[optB88-vdW] tetragonal Co2 Fe2 N1 (space group P4/mmm), at a pressure of 5 GPa: theoretical band gap = 0.00 eV
[DFT-PBEsol] trigonal S2 Se1 Sn3 (space group P-3m1), in the unit cell of Pb3S2Se: theoretical band gap = 0.00 eV